Formula & Symmetry & experiment & Functional & Remark & Result \\
\hline
LaAg$_{2}$Al$_{3}$ & P6/mmm & - & DFT (r2SCAN) & - & stiffness matrix element C33 181.0 GPa; stiffness matrix element C44 59.21 GPa; Poisson's ratio (Hill) 0.244; longitudinal wave speed c$_{L}$ in a polycrystal 5.220 km s⁻¹; aggregate shear-wave velocity V$_{S}$ 3.038 km s⁻¹; Θ$_{D}$ (elastic) 371.0 K \\
Zr$_{2}$PtS$_{4}$Se$_{2}$ & P3m1 & - & rVV10 & - & stiffness matrix element C33 41.35 GPa; stiffness matrix element C44 12.60 GPa; Poisson's ratio (Hill) 0.242 \\
InGaAlAs$_{3}$ & P3m1 & - & DFT-PBEsol & - & stiffness matrix element C33 129.9 GPa; stiffness matrix element C44 30.89 GPa; Poisson's ratio (Hill) 0.270; calculated Vickers hardness (empirical relation) 5.297 GPa; longitudinal wave speed c$_{L}$ in a polycrystal 4.755 km s⁻¹; aggregate shear-wave velocity V$_{S}$ 2.668 km s⁻¹ \\
Ag$_{4}$CaAs$_{2}$ & R-3m & - & DFT-PBEsol & - & stiffness matrix element C33 90.72 GPa; stiffness matrix element C44 21.60 GPa; Poisson's ratio (Hill) 0.366; longitudinal wave speed c$_{L}$ in a polycrystal 3.652 km s⁻¹; aggregate shear-wave velocity V$_{S}$ 1.681 km s⁻¹; Θ$_{D}$ (elastic) 211.2 K \\
SrLaAg$_{2}$Ge$_{2}$ & P-3m1 & - & hybrid DFT (HSE06) & doubtful: it relaxed to a cell whose proportions differ from the given one's by over 8% & stiffness matrix element C33 60.60 GPa; stiffness matrix element C44 30.66 GPa; Poisson's ratio (Hill) 0.256; longitudinal wave speed c$_{L}$ in a polycrystal 3.885 km s⁻¹; aggregate shear-wave velocity V$_{S}$ 2.224 km s⁻¹; Θ$_{D}$ (elastic) 252.1 K \\
Sc$_{4}$N$_{2}$SbTe & P-6m2 & - & DFT-PBEsol & - & stiffness matrix element C33 225.4 GPa; stiffness matrix element C44 74.05 GPa; Poisson's ratio (Hill) 0.262; longitudinal wave speed c$_{L}$ in a polycrystal 6.031 km s⁻¹; aggregate shear-wave velocity V$_{S}$ 3.425 km s⁻¹; Θ$_{D}$ (elastic) 445.3 K \\
VW2MoSi8 & P4/mmm & - & DFT-PBEsol & - & stiffness matrix element C33 517.1 GPa; stiffness matrix element C44 211.1 GPa; Poisson's ratio (Hill) 0.173; longitudinal wave speed c$_{L}$ in a polycrystal 7.681 km s⁻¹; aggregate shear-wave velocity V$_{S}$ 4.832 km s⁻¹; Θ$_{D}$ (elastic) 671.2 K \\
Ca$_{2}$Pd$_{3}$Ga & R-3m & - & DFT-PBEsol & - & stiffness matrix element C33 176.6 GPa; stiffness matrix element C44 23.78 GPa; polarization-averaged intraband plasma energy 4.431 eV; unscreened plasma energy in the basal plane 3.693 eV; intraband plasma frequency ω$_{p}$ (E ∥ c) 5.623 eV; direction-averaged ρλ 15.56 10⁻¹⁶ Ω m² \\
Au2SnInSb & P3m1 & - & DFT-PBEsol & - & stiffness matrix element C33 83.61 GPa; stiffness matrix element C44 11.54 GPa; polarization-averaged intraband plasma energy 7.399 eV; unscreened plasma energy in the basal plane 7.400 eV; intraband plasma frequency ω$_{p}$ (E ∥ c) 7.396 eV; direction-averaged ρλ 10.06 10⁻¹⁶ Ω m² \\
MgInGaHfO$_{6}$ & R3 & - & DFT-PBEsol & - & stiffness matrix element C33 261.4 GPa; stiffness matrix element C44 70.56 GPa; frequency of the highest optical mode at Γ in the computed cell 661.7 cm^-1; energy relative to the composition-weighted average of MgGa$_{2}$HfO$_{6}$ and MgIn$_{2}$HfO$_{6}$ in their R3 forms 12.29 meV per atom; Poisson's ratio (Hill) 0.317; longitudinal wave speed c$_{L}$ in a polycrystal 6.168 km s⁻¹ \\
YRu$_{2}$GeAs & I4mm & - & hybrid DFT (HSE06) & - & stiffness matrix element C33 251.7 GPa; stiffness matrix element C44 74.03 GPa; Poisson's ratio (Hill) 0.267; longitudinal wave speed c$_{L}$ in a polycrystal 5.686 km s⁻¹; aggregate shear-wave velocity V$_{S}$ 3.206 km s⁻¹; Θ$_{D}$ (elastic) 410.5 K \\
Nb$_{3}$SnS$_{8}$ & P-3m1 & - & rVV10 & - & stiffness matrix element C33 46.08 GPa; stiffness matrix element C44 12.79 GPa; frequency of the highest optical mode at Γ in the computed cell 323.5 cm^-1; Poisson's ratio (Hill) 0.223 \\
VPt$_{4}$ & I4/m & - & DFT-PBEsol & - & stiffness matrix element C33 390.1 GPa; stiffness matrix element C44 145.0 GPa; Poisson's ratio (Hill) 0.326; longitudinal wave speed c$_{L}$ in a polycrystal 4.761 km s⁻¹; aggregate shear-wave velocity V$_{S}$ 2.420 km s⁻¹; Θ$_{D}$ (elastic) 330.9 K \\
Sc$_{3}$Ni$_{2}$Cd & P4/mmm & - & DFT (r2SCAN) & - & stiffness matrix element C33 113.7 GPa; stiffness matrix element C44 54.54 GPa; Poisson's ratio (Hill) 0.306; longitudinal wave speed c$_{L}$ in a polycrystal 5.117 km s⁻¹; aggregate shear-wave velocity V$_{S}$ 2.704 km s⁻¹; Θ$_{D}$ (elastic) 345.9 K \\
Hf$_{3}$Ru$_{2}$Co & P4/mmm & - & DFT-PBEsol & - & stiffness matrix element C33 342.7 GPa; stiffness matrix element C44 71.35 GPa; Poisson's ratio (Hill) 0.310; longitudinal wave speed c$_{L}$ in a polycrystal 4.798 km s⁻¹; aggregate shear-wave velocity V$_{S}$ 2.515 km s⁻¹; Θ$_{D}$ (elastic) 332.1 K \\
Ba$_{2}$In$_{2}$O$_{5}$ & P4/mmm & - & DFT-PBEsol & - & stiffness matrix element C33 130.0 GPa; stiffness matrix element C44 36.68 GPa; Poisson's ratio (Hill) 0.383 \\
Mg$_{4}$IrPtSi$_{2}$ & P-6m2 & - & DFT-PBEsol & - & stiffness matrix element C33 161.9 GPa; stiffness matrix element C44 66.28 GPa; Poisson's ratio (Hill) 0.235; longitudinal wave speed c$_{L}$ in a polycrystal 5.544 km s⁻¹; aggregate shear-wave velocity V$_{S}$ 3.261 km s⁻¹; Θ$_{D}$ (elastic) 421.8 K \\
Mg$_{2}$NiAu$_{4}$ & I4/mmm & - & DFT-PBEsol & - & stiffness matrix element C33 141.9 GPa; stiffness matrix element C44 58.64 GPa; Poisson's ratio (Hill) 0.317; longitudinal wave speed c$_{L}$ in a polycrystal 3.848 km s⁻¹; aggregate shear-wave velocity V$_{S}$ 1.990 km s⁻¹; Θ$_{D}$ (elastic) 257.8 K \\
Ba2PdCuSb2 & P-6m2 & - & DFT-PBEsol & - & stiffness matrix element C33 72.79 GPa; stiffness matrix element C44 27.16 GPa; polarization-averaged intraband plasma energy 3.082 eV; unscreened plasma energy in the basal plane 3.771 eV; intraband plasma frequency ω$_{p}$ (E ∥ c) 0.251 eV; direction-averaged ρλ 34.55 10⁻¹⁶ Ω m² \\
Ag2 Be1 Sn1 Te4 & I-42m & - & DFT-PBEsol & - & stiffness matrix element C33 66.64 GPa; stiffness matrix element C44 22.51 GPa; Poisson's ratio (Hill) 0.353; longitudinal wave speed c$_{L}$ in a polycrystal 3.408 km s⁻¹; aggregate shear-wave velocity V$_{S}$ 1.623 km s⁻¹; Θ$_{D}$ (elastic) 176.1 K \\
Ir4GeSi & P4/mmm & - & DFT-PBEsol & - & stiffness matrix element C33 406.5 GPa; stiffness matrix element C44 36.19 GPa; Poisson's ratio (Hill) 0.395; longitudinal wave speed c$_{L}$ in a polycrystal 4.620 km s⁻¹; aggregate shear-wave velocity V$_{S}$ 1.923 km s⁻¹; Θ$_{D}$ (elastic) 262.1 K \\
Cu$_{3}$AsS$_{4}$ & I-42m & Cu3AsS4 (phase not stated): longitudinal speed of sound 5.5 km/s (298 K, ultrasound), transverse speed of sound 3.3 km/s (298 K, ultrasound) & DFT-PBEsol & - & stiffness matrix element C33 111.3 GPa; stiffness matrix element C44 46.56 GPa; Poisson's ratio (Hill) 0.325; longitudinal wave speed c$_{L}$ in a polycrystal 5.308 km s⁻¹; aggregate shear-wave velocity V$_{S}$ 2.702 km s⁻¹; Θ$_{D}$ (elastic) 345.4 K \\
MgCd$_{2}$Sn & P4/mmm & - & DFT (r2SCAN) & - & stiffness matrix element C33 78.14 GPa; stiffness matrix element C44 8.99 GPa; Poisson's ratio (Hill) 0.397; longitudinal wave speed c$_{L}$ in a polycrystal 3.194 km s⁻¹; aggregate shear-wave velocity V$_{S}$ 1.318 km s⁻¹; Θ$_{D}$ (elastic) 157.1 K \\
Pd$_{2}$InAl & P4/mmm & - & DFT-PBEsol & - & stiffness matrix element C33 188.3 GPa; stiffness matrix element C44 60.30 GPa; polarization-averaged intraband plasma energy 7.291 eV; unscreened plasma energy in the basal plane 7.593 eV; intraband plasma frequency ω$_{p}$ (E ∥ c) 6.645 eV; direction-averaged ρλ 9.427 10⁻¹⁶ Ω m² \\
Sc$_{3}$Zn$_{2}$Ga & P4/mmm & - & DFT-PBEsol & - & stiffness matrix element C33 110.9 GPa; stiffness matrix element C44 79.14 GPa; polarization-averaged intraband plasma energy 3.453 eV; unscreened plasma energy in the basal plane 3.540 eV; intraband plasma frequency ω$_{p}$ (E ∥ c) 3.272 eV; direction-averaged ρλ 14.78 10⁻¹⁶ Ω m² \\
LaPdGa$_{2}$Si & I4mm & - & DFT-PBEsol & - & stiffness matrix element C33 148.1 GPa; stiffness matrix element C44 59.26 GPa; polarization-averaged intraband plasma energy 4.038 eV; unscreened plasma energy in the basal plane 4.034 eV; intraband plasma frequency ω$_{p}$ (E ∥ c) 4.046 eV; direction-averaged ρλ 19.82 10⁻¹⁶ Ω m² \\
NaGeAs & R3m & - & DFT (LDA) & - & stiffness matrix element C33 56.73 GPa; stiffness matrix element C44 15.71 GPa; Poisson's ratio (Hill) 0.247; longitudinal wave speed c$_{L}$ in a polycrystal 4.167 km s⁻¹; aggregate shear-wave velocity V$_{S}$ 2.415 km s⁻¹; Θ$_{D}$ (elastic) 281.6 K \\
HgAt$_{2}$ & P4$_{2}$/nmc & - & DFT (LDA) & - & stiffness matrix element C33 20.21 GPa; stiffness matrix element C44 9.29 GPa; Poisson's ratio (Hill) 0.341 \\
YScAg$_{2}$Ge$_{2}$ & P3m1 & - & DFT-PBEsol & - & stiffness matrix element C33 137.2 GPa; stiffness matrix element C44 58.24 GPa; Poisson's ratio (Hill) 0.272; longitudinal wave speed c$_{L}$ in a polycrystal 4.827 km s⁻¹; aggregate shear-wave velocity V$_{S}$ 2.700 km s⁻¹; Θ$_{D}$ (elastic) 333.7 K \\
Ti$_{2}$TaRe$_{3}$ & P3m1 & - & DFT-PBEsol & - & stiffness matrix element C33 379.6 GPa; stiffness matrix element C44 112.2 GPa; polarization-averaged intraband plasma energy 4.889 eV; unscreened plasma energy in the basal plane 4.940 eV; intraband plasma frequency ω$_{p}$ (E ∥ c) 4.786 eV; direction-averaged ρλ 10.53 10⁻¹⁶ Ω m² \\
Zr$_{4}$GaZnC$_{2}$ & P-6m2 & - & DFT-PBEsol & - & stiffness matrix element C33 199.1 GPa; stiffness matrix element C44 10.53 GPa; Poisson's ratio (Hill) 0.367 \\
SrAuSi & P6$_{3}$/mmc & - & DFT-PBEsol & - & stiffness matrix element C33 82.57 GPa; stiffness matrix element C44 30.19 GPa; polarization-averaged intraband plasma energy 4.887 eV; unscreened plasma energy in the basal plane 5.869 eV; intraband plasma frequency ω$_{p}$ (E ∥ c) 1.666 eV; direction-averaged ρλ 14.50 10⁻¹⁶ Ω m² \\